Simulation summary

clean Cu(111) surface, surface Cu atom (bonded to 9 Cu, and to Al of the adsorbate; level with the adsorbate-free surface's top heavy atom) beside reacted AlH3(NMe3) (split into C3H11AlN (on Cu) and H (on Cu)), surface concentration Γ = 1.14 nm⁻² by r2SCAN on r2SCAN+rVV10 geometries (remark: other products may be lower) => Bader atomic charge q(Cu) in the electronic ground state -0.17 e, Q_Bader of Cu (final state, incl. core-hole charge) 0.34 e
clean Mo(110) surface, surface Mo atom (bonded to 10 Mo, and to Si of the adsorbate; level with the adsorbate-free surface's top heavy atom; one of 4 alike) beside reacted SiCl2 (split into Si (on Mo) and 2 × Cl (on Mo)), surface concentration Γ = 0.89 nm⁻² by r2SCAN on r2SCAN+rVV10 geometries (remark: other products may be lower) => Bader atomic charge q(Mo) in the electronic ground state -0.04 e, Q_Bader of Mo (final state, incl. core-hole charge) -0.52 e, spread of initial-state Mo 3d5/2 binding-energy shifts over like sites (maximum minus minimum) 0.25 eV
orthorhombic nickel monosilicide (space group Pnma), interstitial F, P_HF = P_H₂ = 1 bar, solid solution only, compounds not considered by PBEsol on rescaled r2SCAN geometries (remark: not checked against measurements) => log10 of the equilibrium concentration of dissolved F in atoms per host atom at 100 °C -53.2, log10 of the equilibrium concentration of dissolved F in atoms per host atom at 400 °C -31.5, log10 of the equilibrium concentration of dissolved F in atoms per host atom at 800 °C -21.3
water attack on the SiN_x model cluster Si(NH₂)(OH)₂-NHSiH₃ in the aqueous phase with rupture of the Si–N bond, associative pathway in pure water, 3 extra explicit H2O by DLPNO-CCSD(T)/CBS//B3LYP-D4 plus ωB97M-V/SMD solvation (remark: this method missed its lab check; the change with temperature is unreliable; ωB97M-V's Si-N barriers are far below those from measured etch rates) => base-10 logarithm of the per-bond Eyring rate (s⁻¹) in neat water at 80 °C 2.3, base-10 logarithm of the per-bond Eyring rate (s⁻¹) in neat water at 160 °C 2.8
InGaZnO₄ (amorphous, 6.9 surface OH per nm²), surface O atom (bonded to Zn and Ga, and to Ta of the adsorbate; 0.2 Å below the adsorbate-free surface's top heavy atom) beside reacted Ta(NMe2)5 (turned into C10H31N5Ta (with H from the slab, on Ga and O)), surface concentration Γ = 0.86 nm⁻² by r2SCAN ΔSCF on r2SCAN+rVV10 geometries (remark: its lab check passed, but had no case like this; one small patch, and a learned potential made the glass; the surface is metastable, as it has a lower form; other products may be lower) => O 1s XPS binding energy referred to the vacuum level of the surface before adsorption and calibrated to a single measured peak 534.88 eV, O 1s chemical shift referenced to the substrate's own O 1s line 0.33 eV, O 1s CLS in the initial-state approximation, relative to the substrate peak 0.37 eV, final-state relaxation term in BE(O 1s) − BE(substrate O 1s) -0.04 eV
Zn and Hf co-doped wurtzite GaN (16.7% and 16.7% of cation sites, respectively), film orientation (0001), +2% biaxial strain, Ga₃₂Zn₈Hf₈N₄₈ simulation cell, one quasi-random structure by DFT-r2SCAN (remark: the same calculation in r2SCAN+rVV10 missed its lab check) => ε_∞ perpendicular to c 5.99, electronic dielectric constant along [0001] 6.12
orthorhombic titanium disilicide (space group Fddd), unsupported nanowire of diameter 0.47 nm with its axis along [100], made, a shortest and c longest, Ti₂Si₄ per period, 6 atoms in total by RPBE on rescaled r2SCAN geometries (remark: not checked against measurements; partly reconstructed from the ideal cut) => energy per atom relative to the bulk crystal at 0 K 1.157 eV per atom, surface excess energy based on nominal area at 0 K 1.54 J/m^2
HfCp2Cl2 adsorbed on W(110), with half a layer of O in threefold hollows (2×1), molecularly adsorbed at 0.88 per nm² by r2SCAN+rVV10 => surface distortion energy 0.47 eV, energy cost of distorting the adsorbate from its free geometry to its adsorbed geometry 1.35 eV, adsorbate-slab interaction energy, excluding deformation energies -3.41 eV, change in nonlocal dispersion energy on adsorption -1.05 eV
gaseous ScH2(OH), name: dihydrido(hydroxo)scandium by ωB97M-V//ωB97X-D3(BJ) => Sc 3d weight in the excess-electron MO of the relaxed anion 42 %, Sc 4s weight in the excess-electron MO of the relaxed anion 26 %, fraction of the excess-electron orbital not spanned by the occupied free-atom shells at the anion equilibrium geometry 29 %, root-mean-square (RMS) radius of the orbital occupied by the extra electron in the geometry-optimized anion 2.2 Å
amorphous SiO₂ with a methylated surface, used as a model of SiOCH, having 2.8 Si-CH₃ and 1.4 OH per square nanometer, H2 adsorbed on a full inhibitor layer of acetic acid (bound by AcOH + OH* → C2H3O2* + H2O; 0.7 per nm²), supercell area of 1.45 nm² by transition-state theory on optB88-vdW//r2SCAN+rVV10 (remark: r2SCAN+rVV10 missed its lab check on layers' densities and losses; one patch of a glass that a learned potential made; the slab may have a lower form) => Arrhenius activation energy for molecular desorption (250 °C) 0.02 eV, 150 °C rate constant for desorption as the intact molecule, as log10(k/s⁻¹) 12.2, 250 °C rate constant for desorption as the intact molecule, as log10(k/s⁻¹) 12.3, 350 °C rate constant for desorption as the intact molecule, as log10(k/s⁻¹) 12.3, 450 °C rate constant for desorption as the intact molecule, as log10(k/s⁻¹) 12.3
clean Ru(0001) surface, reaction Hf(OtBu)4 → C16H35HfO4* + H* (by C-H scission; Hf(OtBu)4 = tetrakis(tert-butoxo)hafnium) at a full inhibitor layer of butanal (bound by butanal → C4H7O* + ½ H2; 3.8 per nm²), less one molecule per cell,, supercell area of 1.57 nm² by r2SCAN+rVV10 => reacting C-H distance at the transition state 1.55 Å, reacting H-Ru distance at the transition state 1.62 Å, reacting C-Ru distance at the transition state 2.24 Å
Si-terminated IrSi(011) bearing a SiCl adlayer (axes b < a < c), A = 1.57 nm² by rev-vdW-DF2 (remark: not checked against measurements) => mean formation energy per adsorbate at 7.6 per nm², referenced to SiH₄(g), HCl(g) and H₂(g) -1.71 eV, mean formation energy per adsorbate at 10.2 per nm², referenced to SiH₄(g), HCl(g) and H₂(g) -1.44 eV
vacuum-separated HfO₂ (001) slab containing 6 cation planes and constructed from the non-centrosymmetric orthorhombic structure (space group Pca2_1), polar axis along c, under -3% biaxial strain, 1 OH⁻ adsorbed on the positive surface and 1 H⁺ on the negative surface per 25 Å² cell by LDA on r2SCAN+rVV10 geometries (remark: not checked against measurements; rough, as the bare film leaves this phase) => formation energy per pair of surface charges from the clean film and H₂O (negative when energetically favoured) -1.695 eV
the reaction PF2O* → PFO* + F* on Rh(111) by r2SCAN+rVV10//rev-vdW-DF2 (remark: the same calculation in rev-vdW-DF2 missed its lab check; the slab's lower magnetic state isn't used) => forward activation barrier from the adsorbed reactant 1.19 eV
aqueous-phase rupture of the Si–O linkage by H2O, facilitated by H₃PO₄, in aluminum silicate modeled as the cluster Si(OH)₃-OAl(OH)₂(H₂O), with 3 extra explicit water molecules and 1 M etchant, via an associative route by ωB97M-V/C-PCM//B3LYP-D4 (remark: this method missed its lab check; includes the metal's uptake of water; the metal may hold too few waters; forms with a further bridge, which can be much lower, were left out) => complexation free energy at 25 °C (reactant complex minus separated reactants) -13.4 kJ/mol, Gibbs free energy of the first transition state (Si-O bond formation) relative to the separated reactants at 25 °C 47.2 kJ/mol, ΔG of the first intermediate (adduct) vs. separated reactants at 25 °C 45.8 kJ/mol, free energy of intermediate 2 (an adduct) with respect to the isolated reactants at 25 °C 65.4 kJ/mol, relative Gibbs energy of the third transition state (hydrogen transfer, 25 °C, separated reactants = 0) 68.2 kJ/mol, free energy of adduct intermediate IM3 with respect to the isolated reactants at 25 °C 66.4 kJ/mol
4H-SiC (space group P63mc), Gd on Si's site, 4H polytype, quasi-cubic (k) Si site, charge -1, no free-carrier scattering, 1e20 defects/cm³ by HSE06 (partly with r2SCAN force constants) + T-matrix and Boltzmann transport (remark: the same calculation in r2SCAN missed its lab check on dopants that give free carriers; the defect's scattering is probably a little low; from a small supercell, whose images affect the defect strongly) => average rate of phonon scattering by defects at 2 THz 8.0 ns⁻¹, average rate of phonon scattering by defects at 3 THz 1200 ns⁻¹, average rate of phonon scattering by defects at 4 THz 110 ns⁻¹, average rate of phonon scattering by defects at 6 THz 64 ns⁻¹, average rate of phonon scattering by defects at 8 THz 92 ns⁻¹, average rate of phonon scattering by defects at 12 THz 90 ns⁻¹
β-Si3N4 (space group P63/m), C on N's site next to Ge on Si's site, charge 0, spin 1/2, on the N site with 3 Si at a mean 1.73 Å, about Cs symmetry, nucleus: C with 2 Si at 1.80 Å and 1 Ge at 1.86 Å, part of the defect and with the most spin by DFT-HSE06 => isotropic ¹³C hyperfine coupling constant 63.5 MHz, dipolar part of the ¹³C hyperfine interaction, (A∥ − A_iso)/2 67.1 MHz, site spin magnetisation (Voronoi-cell integration) 0.743 electrons, s-projected spin magnetization within the atom's PAW sphere 0.022 electrons, N_p↑ − N_p↓ in the atom's PAW sphere 0.375 electrons
gas-phase reaction TiBr4 + SiH4 → TiHBr3 + SiH3Br by r2SCAN-D4//PBE0-D3(BJ) (remark: not checked against measurements) => one-step enthalpic barrier at 298 K, measured from the isolated reactants 119.8 kJ/mol
CH₃N* dissociation to CH₂N* and H* on Mo/Si-terminated t-MoSi₂(110) by harmonic transition-state theory on r2SCAN+rVV10//rev-vdW-DF2 (remark: the same calculation in rev-vdW-DF2 missed its lab check on barriers) => log₁₀ of the forward rate constant k_f (s⁻¹) at 200 °C 4.6, log₁₀ of the forward rate constant k_f (s⁻¹) at 300 °C 5.9, log₁₀ of the forward rate constant k_f (s⁻¹) at 400 °C 6.8, 300 °C reverse rate constant per site at unit coverages, log10(k/s⁻¹) 9.1
silicon-I, substitutional B atom adjacent to interstitial Fe, charge +1, spin 2, about Cs symmetry, nucleus: Si with 1 B at 2.14 Å, 3 Si at 2.37 to 2.45 Å and 1 Fe at 2.64 Å, 2.64 Å from the atom with the most spin by DFT-HSE06 => site spin magnetisation (Voronoi-cell integration) 0.015 electrons, s-projected spin magnetization within the atom's PAW sphere 0.002 electrons, N_p↑ − N_p↓ in the atom's PAW sphere 0.004 electrons, integrated d spin density inside the atomic PAW sphere 0.003 electrons
amorphous In-Ga-Zn oxide (In:Ga:Zn = 2:1:1), In atom (bonded to 5 O; to 6 O without the defect; 2.45 Å from the defect) at an O vacancy (charge +2; the missing O was bonded to 2 In and 1 Zn; nearest metals In at 2.5 Å, In at 2.5 Å, Zn at 2.6 Å, Ga at 2.7 Å and Ga at 3.4 Å) by DFT-r2SCAN (remark: not checked against measurements; a learned potential made the glass; without the cell's charged background, about 0.2 eV higher per unit of positive charge; with the core hole its sign may differ) => In 1s BE shift (initial state only) vs. mean In BE of the defect-free film -0.03 eV, defect-induced initial-state shift in the In 1s binding energy of the same atom 0.34 eV
hydroxylated monoclinic ZrO2(-111), with 4.5 bridging OH per nm², surface O atom (bonded to H and Zr, and to Ru of the adsorbate; 0.4 Å above the adsorbate-free surface's top heavy atom) beside intact adsorbed RuO4, coverage 0.75 per nm² by r2SCAN+rVV10 (remark: a bond of the surface opens) => O–H bond length 0.96 Å, O–Zr bond length 2.10 Å, bond length between surface O and adsorbate Ru 2.24 Å
BC(a) → B(a) + C(a) step on the TaSi₂(10-12) slab terminated by Si by RPBE//rev-vdW-DF2 (remark: not checked against measurements; the surface itself rearranges) => reaction energy with each species adsorbed separately 0.58 eV
B1 magnesium oxide, interstitial C, ground-state configuration along the migration path by DFT-HSE06 (remark: the supercell may bias an open shell's anisotropy; not checked against measurements) => lowest principal elastic dipole moment at charge 0 (positive sign: defect expands the lattice) 15.8 eV, P_2 (q = 0), elastic dipole tensor eigenvalue with P_1 ≤ P_2 ≤ P_3 (positive for expansion) 15.8 eV, largest principal value of the elastic dipole tensor in charge state 0 (positive for lattice expansion) 24.5 eV
the aqueous cleavage of the Si-O bond of SiF3-OSiH3 (a cluster model of SiO2) by water (helped by ethylenediamine), 3 further explicit waters, etchant at 1 mol/L, an alternative to the lowest path found, associative path by LC-ωPBE-D3(BJ)/SMD//B3LYP-D4 (remark: this method missed its lab check; rough, as a constrained structure stands in for a saddle) => activation free energy at 25 °C (largest rise from the reactants or any earlier minimum) 40.4 kJ/mol
Si₄O₅N₂ layer on Si(001), Si dangling bond (backed by three Si, a model of the Pb1 centre) near the interface, 1.0 Å into the Si from interface 2, total charge +1, reaction: Si-H + H on an anion → bare Si + H2 by DFT-r2SCAN (remark: one path at one site in one model; the H2 is bound to the site; only H's modes are counted; the same calculation in HSE06 missed its lab check) => forward-barrier shift from zero-point motion with hydrogen -0.105 eV, zero-point energy of the transition state minus that of the reactant state, with deuterium -0.074 eV, ΔZPE‡_rev (H) -0.013 eV, zero-point shift of the backward barrier, ²H -0.009 eV, zero-point energy correction to the reaction energy, with hydrogen -0.092 eV, zero-point energy correction to the reaction energy, with deuterium -0.065 eV
breakup of the free negative ion TaF₃⁻ into TaF₂ and F⁻ fragments by ωB97M-V//ωB97X-D3(BJ) (remark: not checked against measurements; a ground state's spin is unsure) => E_diss at 0 K 4.06 eV
cristobalite-like GeSe2 (space group I-42d), W on Ge's site by DD-RSH-CAM (remark: a charge may not be stable) => maximum stable charge state, q_max 2 e
a-Al₂O₃ with an OH site density of 7.2 sites/nm², inhibitor layer of hexafluoroacetylacetone (enol) (bound by Hhfac + OH* → C5HO2F6* + H2O), supercell area of 1.11 nm² by HSE06-D3(BJ)//r2SCAN+rVV10 (remark: r2SCAN+rVV10 missed its lab check on layers' densities and losses; one patch of a glass that a learned potential made; the slab has a lower form) => saturation density of molecules, until sites are exhausted or further molecules bind over 1.0 eV more weakly than the first 1.8 molecules per nm²
bare Ta(110) surface, ordered monolayer of the phosphonic acid C12H27O3P (R-PO(OH)2 → RPO3H* + ½ H2, R = dodecyl) by optB88-vdW on rev-vdW-DF2 geometries (remark: not checked against measurements; a small difference, which magnifies errors) => differential reaction energy per molecule from 3.72 to 4.35 molecules/nm² (negative = favorable) -5.8 eV, differential reaction energy per molecule from 4.35 to 5.21 molecules/nm² (negative = favorable) -3.5 eV
bare TiN(100) slab, reaction [C5H7O2]* + Zr(NMe2)4 → NMe2* + [C5H7O2]Zr(NMe2)3* (Zr(NMe2)4 = tetrakis(dimethylamido)zirconium) at a full inhibitor layer of acetylacetone (enol) (bound by Hacac → C5H7O2* + ½ H2; 3.4 per nm²), less one molecule per cell,, supercell area of 1.78 nm² by rev-vdW-DF2//r2SCAN+rVV10 (remark: not checked against measurements; other bonds change too) => ΔE_rxn (separated reactants → adsorbed products) 0.11 eV
an isolated pair of neutral Al and Ta atoms, lowest electronic state found, spin-unrestricted by scalar-relativistic r2SCAN => net number of unpaired spins at a separation of 0.25 Å 2, net number of unpaired spins at a separation of 0.3 Å 2, net number of unpaired spins at a separation of 0.35 Å 2, net number of unpaired spins at a separation of 0.4 Å 2, net number of unpaired spins at a separation of 0.45 Å 2, net number of unpaired spins at a separation of 0.5 Å 4